First-principles data

Crystal	Space group	Method	Cohesive energy by AFQMC [eV per atom]	Share of the cohesive energy that comes from correlation [%]
CaB2C2	I4/mcm	AFQMC on cohesion (with the RPA's size correction)	6.15	27
matlockite lead chlorofluoride	-	AFQMC on cohesion (with the RPA's size correction)	3.83	40
dicalcium silicide (Ca2Si)	No. 225	AFQMC on cohesion (with the RPA's size correction)	3.28	38
AlRb2HF4	No. 123	AFQMC on cohesion (with the RPA's size correction)	4.23	26